formula  case  method  remark  result
oxygen-vacancy–nitrogen complex near the interface of an amorphous SiO2 film on amorphous InGaZnO4  d_int = 0.8 Å (in a-InGaZnO4, from interface #1)  DFT (r2SCAN)  one site in one model; a metastable level in HSE06; the glass itself may hold the carrier; includes a wider rearrangement of the stack; an unsure charge correction; the same calculation in HSE06 missed its lab check  +4/+3 trap level above the valence band edge of amorphous InGaZnO4 1.17 eV
oxygen-vacancy–nitrogen complex near the interface of an amorphous Al2O3 film on amorphous InGaZnO4  d_int = 0.4 Å (in a-Al2O3, from interface #2)  HISS  one site in one model; includes a wider rearrangement of the stack; an unsure charge correction; the same calculation in HSE06 missed its lab check  +5/+4 trap level above the valence band edge of amorphous InGaZnO4 1.56 eV